First-principles data

Q: What does r²SCAN+rVV10 give for K2Tl2HgBr6 in C2/m?
A: The average net Bader charge per K atom is 0.84 e, the average net Bader charge per Tl atom is 0.68 e, the average net Bader charge per Hg atom is 0.77 e and the average net Bader charge per Br atom is -0.63 e.